Simulation summary

Q: What does r2SCAN with spin–orbit coupling give for CoNi₂AuN (P4/mmm)?
A: The magnetic anisotropy constant is 3.17 MJ/m³, the magnetic anisotropy energy is 1.1 meV per magnetic atom, the magnetic anisotropy field is 16 T, the magnetic hardness parameter is 4.02 and the bound on the energy product is 49 kJ/m³.

Task: estimate the r2SCAN with spin–orbit coupling result for Ti₆Mn₅Ir (Immm).
Answer: magnetic anisotropy constant 0.055 MJ/m³ and magnetic anisotropy energy 0.011 meV per magnetic atom

Q: What does r²SCAN give for Ta₂Ni₂Ir (P4/mbm)?
A: The field gradient Vzz (Ir) is 24.6 ×10²¹ V/m², the field gradient's asymmetry (Ir) is 0.00, the quadrupole coupling size (Ir) is 485 MHz and the highest NQR line (Ir) is 242 MHz.

Task: estimate the r2SCAN+rVV10 result for cubic GeTe(110) on a ZnGeAs₂(101) substrate.
Answer: interface dipole -0.18 eV

Task: estimate the r2SCAN with spin–orbit coupling result for EuSbO₂Cl (Cmcm).
Answer: magnetic anisotropy constant 0.18 MJ/m³ and magnetic anisotropy energy 0.10 meV per magnetic atom

Q: What does r2SCAN+rVV10 with HSE06 band edges give for c-BN(110) on Bi₂S₃(100)?
A: The conduction offset (film less substrate) is 3.18 eV.

Task: estimate the r²SCAN result for Hg₂SnSiP₄ (I-4).
Answer: hole polaron mass 0.42 m_e

Task: estimate the r2SCAN+rVV10 result for the 197Au Mössbauer spectrum of RbAuPo₂ (P4/mbm).
Answer: quadrupole splitting (Au) 2.58 mm/s, field gradient Vzz (Au) 24.0 ×10²¹ V/m² and field gradient's asymmetry (Au) 0.25

Q: What does r2SCAN with spin–orbit coupling give for HfCoCuIn (F-43m)?
A: The orbital moments (spins along [1 −1 1], Hf) is 0.001 μB.

Q: What does r²SCAN give for α-rhodium(III) oxide?
A: The hole polaron mass is 3.4 m_e.

Task: estimate the r²SCAN result for IrSb2 (P21/c).
Answer: field gradient Vzz (Ir) 15.9 ×10²¹ V/m², field gradient's asymmetry (Ir) 0.55, quadrupole coupling size (Ir) 313 MHz and highest NQR line (Ir) 164 MHz

Task: estimate the r²SCAN result for the 197Au Mössbauer spectrum of ZrTi₂AuN (P4/mmm).
Answer: quadrupole splitting (Au) 0.34 mm/s, field gradient Vzz (Au) 3.18 ×10²¹ V/m² and field gradient's asymmetry (Au) 0.00

Task: estimate the HSE06 result for CrGeOS (P1).
Answer: calculated band gap 1.5 eV

Q: What does r2SCAN+U give for RbV₂MoO₈ (P-1)?
A: The energy above hull is 25 meV/atom.

Q: What does r²SCAN give for YPt₂Ag (I4/mmm)?
A: The field gradient Vzz (Pt) is 23.2 ×10²¹ V/m² and the field gradient's asymmetry (Pt) is 0.00.

Q: What does r²SCAN give for HfZr₅N₃ (Cmmm)?
A: The lowest plasmon is 14.80 eV and the width of hyperbolic range is 0.00 eV.